SnSe/GaSe heterobilayer by r2SCAN+rVV10 with HSE06 band edges (remark: this method failed a lab check: barrier for holes) → hole barrier from the lower sheet into the upper -1.66 eV